CaFe2O4 (Pnma) by DFT (r2SCAN) => net spin moment 0.0 μB/atom
MnFeCo₂ (Fm3̄m, cubic) by DFT (r2SCAN) => net spin moment 2.3 μB/atom
ZrPdAs (Pmmn, orthorhombic) by DFT (r2SCAN) => net spin moment 0.0 μB/atom
Fe₆Zn₂C (Fm3̄m, cubic) by DFT (r2SCAN) => net spin moment 1.7 μB/atom
Sn₈(SCN)₇(SeCN)F₈ (Cm, monoclinic) by r²SCAN+rVV10 => net spin moment 0.0 μB/atom
Li₂CdTiO₄ (P4₁22, tetragonal) by DFT (r2SCAN) => net spin moment 0.0 μB/atom
Sc₅O₂ (C2/c, monoclinic) by DFT-LDA => net spin moment 0.0 μB/atom
Dy₃Ag₃Sb₄ (I4̄3d, cubic) by DFT (r2SCAN) (remark: 4f moments left out) => net spin moment 0.0 μB/atom
Mg₂₄Zn₇SnTe₃₂ (P4̄3m, cubic) by HSEsol => net spin moment 0.0 μB/atom
ZrVFe (Amm2, orthorhombic) by DFT (r2SCAN) => net spin moment 0.2 μB/atom
Hf₂N (P3̄m1, trigonal) by r²SCAN+rVV10 => net spin moment 0.0 μB/atom
Sr3GaN3 (P63/m) by hybrid DFT (HSE06) => net spin moment 0.0 μB/atom
Zr5Ti7O24 (Pc) by hybrid DFT (HSE06) => net spin moment 0.0 μB/atom
PbGe(BO₃)₂ (R3̄, rhombohedral) by DFT (r2SCAN) => net spin moment 0.0 μB/atom
Ti₂TaO₆ (C2/m, monoclinic) by r²SCAN+U => net spin moment 0.0 μB/atom
Cu2MgSiS4 (Pmn21) by HSE06+D3 => net spin moment 0.0 μB/atom
Ca₆SnO₈ (Fm3̄m, cubic) by r²SCANh => net spin moment 0.0 μB/atom
PbZn₇In₁₆O₃₂ (P4̄3m, cubic) by r²SCANh => net spin moment 0.0 μB/atom
Ta2NbS6 (P-31m) by r²SCAN+D4 => net spin moment 0.0 μB/atom
InTaO₄ (Cmcm, orthorhombic) by DFT (r2SCAN) => net spin moment 0.0 μB/atom
RbAuTe (Pmma, orthorhombic) by DFT (r2SCAN) => net spin moment 0.0 μB/atom
Li3Ni5O10 (P1) by r²SCAN+U => net spin moment 0.0 μB/atom
Li₅Ti₃O₈ (R3̄m, rhombohedral) by DFT (r2SCAN) (remark: the magnetic order is undecided) => net spin moment 0.0 μB/atom
Sr3Co2O4Cl2 (I4/mmm) by DFT (r2SCAN) => net spin moment 0.0 μB/atom
hexagonal FeInO₃ by DFT (r2SCAN) => net spin moment 0.0 μB/atom
Rh₂AgZn₃ (P4/mmm, tetragonal) by r²SCAN+rVV10 => net spin moment 0.0 μB/atom
RbSb2Se4 (P-1) by r²SCAN+rVV10 => net spin moment 0.0 μB/atom
In2TeO6 (P321) by DFT (r2SCAN) => net spin moment 0.0 μB/atom
Ba₃GeO₅ (P4/ncc, tetragonal) by DFT (r2SCAN) => net spin moment 0.0 μB/atom
Mn3As2 (C2/m) by DFT (r2SCAN) (remark: the magnetic order is undecided) => net spin moment 0.0 μB/atom
Sr3Zr2O7 (I4/mmm) by hybrid DFT (HSE06) => net spin moment 0.0 μB/atom
Ba₂BeN₂ (C2/m, monoclinic) by DFT (r2SCAN) => net spin moment 0.0 μB/atom